geminally hydroxylated α-quartz SiO2(0001) (9.7 silanols per nm²) after 6.3 OH per nm² have been replaced with Cl, surface area of 1.44 nm² per cell by r2SCAN+rVV10 (remark: a rebuilt layer, which a real surface needn't reach) -> number of back bonds broken in the simulation cell 1
initially bare bixbyite In2O3(111), after replacing 5.1 O per nm² by 2 F each, 1.78 nm² cell by r2SCAN+rVV10 (remark: a rebuilt layer, which a real surface needn't reach) -> number of back bonds broken in the simulation cell 3
fluorinated anatase TiO2(001) with 4.7 terminal F per nm², after replacement of 3.1 O per nm² by 2 F each, surface area of 1.28 nm² per cell by r2SCAN+rVV10 (remark: a rebuilt layer, which a real surface needn't reach) -> number of back bonds broken in the simulation cell 1
(0001) surface of AlN, three quarters of its topmost aluminum atoms capped by NH2 and the remainder by NH3, following adsorption of 1.0 HCl per square nanometer, surface area of 1.00 nm² per cell by r2SCAN+rVV10 (remark: a rebuilt layer, which a real surface needn't reach; the polar slab has an unscreened field) -> number of back bonds broken in the simulation cell 3